Simulation summary

Sr2Pt3O8 (space group R-3m) by r2SCAN → Pt–O nearest-neighbor distance 2.03 Å, Sr–O nearest-neighbor distance 2.40 Å
Ag2SO3 (space group P2_1/c), n-type carriers by HSE06 + SOC → maximum power factor divided by relaxation time at room temperature 14 ×10¹⁰ W/(m K² s), maximum power factor divided by relaxation time at 600 K 25 ×10¹⁰ W/(m K² s), maximum power factor divided by relaxation time at 900 K 31 ×10¹⁰ W/(m K² s)
BaCu2O3 (space group Cmmm), at 600 K by r2SCAN → third-order force as a percentage of the second-order force for classical thermal displacements 30, 100 × τ_4ph⁻¹/τ_total⁻¹ for heat-carrying modes 13, percentage contribution of tunneling to thermal conductivity 10
Pr(OH)3 (space group P63/m), holes by r²SCAN + SOC → absolute Seebeck coefficient S(T = 900 K) at doping level N = 1e+18 cm⁻³ 719 μV K⁻¹, absolute Seebeck coefficient S(T = 900 K) at doping level N = 1e+19 cm⁻³ 521 μV K⁻¹, absolute Seebeck coefficient S(T = 900 K) at doping level N = 1e+20 cm⁻³ 327 μV K⁻¹, absolute Seebeck coefficient S(T = 900 K) at doping level N = 1e+21 cm⁻³ 157 μV K⁻¹
DyCuS2 (space group Pnma), absolute temperature 300 K by r2SCAN → third-order force as a percentage of the second-order force for classical thermal displacements 22, 100 × τ_4ph⁻¹/τ_total⁻¹ for heat-carrying modes 19, percentage contribution of tunneling to thermal conductivity 9
CaLaAgTe3 (space group P2_1/m) by r²SCAN and r²SCAN+rVV10 → static dielectric constant κ 15.2
Mo3S4 (space group R-3), at 600 K by r2SCAN → median mean free path Λ of thermal energy carriers 22 nm, median speed of heat-carrying phonons 2.6 km/s, κ-weighted median phonon relaxation time 7.4 ps
CuAlSiSe4 (space group I-4), electrons by r²SCAN + SOC → absolute Seebeck coefficient S(T = 300 K) at doping level N = 1e+18 cm⁻³ -563 μV K⁻¹, absolute Seebeck coefficient S(T = 300 K) at doping level N = 1e+19 cm⁻³ -365 μV K⁻¹, absolute Seebeck coefficient S(T = 300 K) at doping level N = 1e+20 cm⁻³ -172 μV K⁻¹, absolute Seebeck coefficient S(T = 300 K) at doping level N = 1e+21 cm⁻³ -55 μV K⁻¹